At the r2SCAN level, an O atom (bonded to 3 Zn; 2.30 Å from the defect) at interstitial H (charge +1; as a hydroxyl; nearest metals Ga at 2.4 Å, Zn at 2.6 Å, Zn at 2.7 Å, In at 2.7 Å and Ga at 3.0 Å) in a-In–Ga–Zn–O with cation ratio In:Ga:Zn = 2:1:3 (remark: such values missed their lab check; a learned potential made the glass) shows a ¹⁷O QCC (C_Q) of 3.62 MHz and an electric field gradient asymmetry parameter of 0.83. At the r2SCAN level, O interstitial near the o-Hf0.5Zr0.5O2(100)/a-SiO2 interface (1.3 Å inward from interface 1 in amorphous SiO2, bonded to 1 O + 1 Si at q = 0 and to 1 Hf + 1 Si at q = -2) (remark: one site in one model; the same calculation in HSE06 missed its lab check) shows a disproportionation energy U_eff for 2 D^q → D^(q+1) + D^(q−1), q = -1 of -0.93 eV. According to r2SCAN, layered hexagonal (held flat) ZnS with Cd on 4.17% of the cation sites (stress-free, one quasi-random Zn46Cd2S48 cell) (remark: the same calculation in HSE06 missed its lab check) has a calculated bandgap energy (counting any defect levels) of 2.0 eV. According to LAK on r2SCAN geometries, an O atom (bonded to 3 Ga; 3.50 Å from the defect) at interstitial H (charge -1; as a hydroxyl; nearest metals Ga at 2.4 Å, Ga at 2.5 Å, Ga at 2.6 Å, Ga at 2.8 Å and Zn at 3.0 Å) in amorphous gallium zinc oxide with an atomic Ga:Zn ratio of 2:1 (remark: such values missed their lab check; a learned potential made the glass; metals trap two of the electrons; includes a lasting rearrangement of the glass) has a ¹⁷O QCC (C_Q) of 4.83 MHz. At the r2SCAN on r2SCAN+rVV10 geometries level, a C atom (in C2H6Ga; bonded to 3 H and Ga; C-Ga 1.95 Å) of the adsorbed product of the step O-H* + GaMe3 → O-GaMe2* + CH4 on OH-terminated bixbyite In2O3(111) with a bridging OH density of 3.4 nm⁻² (coverage = 0.56/nm2) (remark: the product may have lower forms) shows a ground-state Bader charge of C of -0.41 e, a Bader atomic charge q(C) in the core-hole final state, hole charge counted of -1.22 e and an increase in the adsorbate's Bader electron population with the core hole (an overestimate of the charge transfer) of 0.15. At the r2SCAN+rVV10 on r2SCAN geometries level, (100) cleavage through a layer of substitutional S on N sites in TiN (space group Fm-3m) (areal density of S 2.79 per nm² (1 every 4 planar primitive cells), neutral cell, cut across a 2.12 Å interlayer gap, mixed Ti/N termination on each face) (remark: not checked against measurements) shows a change in relaxed work of separation per S atom (bulk-to-surface segregation energy, negative if embrittling) of -3.55 eV, a relative shift of the relaxed separation work from the pure-crystal value of -44.4 % and a relaxed work of separation W_sep (both surfaces combined) of 1.988 J/m2. At the RPBE-D3//r2SCAN+rVV10 level, ZnEt2 adsorbed on bare α-Al2O3(1-102) (molecular adsorption, coverage 0.82 nm⁻²) (remark: not checked against measurements) shows a ΔE_ads (negative means binding) of -1.28 eV. At the HSE06 level, F on O's site next to Ga on Mg's site in MgO (space group Fm-3m) (charge +1, spin 1/2, about C4v symmetry, nucleus: Ga with 5 O at 1.94 to 2.15 Å, part of the defect and with the most spin) (remark: this charge is never the stable one; the isotropic part lacks core polarization) shows a smallest-magnitude principal value of the ⁶⁹Ga hyperfine tensor of 6221 MHz, a ⁶⁹Ga A-tensor eigenvalue of intermediate magnitude of 6221 MHz and a largest-magnitude principal value of the ⁶⁹Ga hyperfine tensor of 6358 MHz. At the PW6B95-D3(BJ)//ωB97X-D3(BJ) level, an intermediate in the gas-phase ligand-exchange reaction WH3Cl2 + AlH3 → WH4Cl + AlH2Cl (doublet (S = 1/2), with the breaking bond not yet broken and the forming bond already formed) (remark: not checked against measurements; strong spin-orbit coupling is left out) shows an enthalpy relative to the separated reactants at 298 K of -150.5 kJ mol⁻¹. According to PBEsol, the band of the Si-O stretch of O bonded to Hf and Si (one mode per cell) at the reacting site after the step Hf-O-H* + GaMe3 → Hf-O-GaMe2* + CH4 (earlier: HfCl4 binds at O-H and loses Cl as HCl, then H2O replaces the grafted group's Cl with OH, releasing HCl (three times)) on α-cristobalite SiO2(101) with 4.9 single silanols per nm² (1.6 nm² cell) (remark: not checked against measurements; the product may have lower forms) has a surface-normal component of the infrared intensity per cell of 280 km/mol. At the HSE06-D3(BJ)//r2SCAN+rVV10 level, the reaction Hf* + 4 F* + 4 C2H6(g) → Hf vacancy + Hf(C2H5)4(g) + 4 HF(g) at a top Hf atom (originally bonded to 6 F) on non-crystalline HfOF2 (periodic surface cell, 1.39 nm² in area) (remark: r2SCAN+rVV10 missed its lab check on which materials etch; one site of one small amorphous model) shows a total reaction energy per atom removed of 12.23 eV. According to LAK on r2SCAN geometries, a Ga atom (bonded to 4 O; 2.75 Å from the defect) at interstitial H (charge +1; as a hydroxyl; nearest metals Ga at 2.4 Å, Zn at 2.6 Å, Zn at 2.6 Å, Ga at 2.8 Å and Zn at 3.1 Å) in a-In–Ga–Zn–O with cation ratio In:Ga:Zn = 1:3:6 (remark: such values missed their lab check; a learned potential made the glass; the sign means little, as η is near 1) has a gallium-71 quadrupolar coupling C_Q of 18.9 MHz.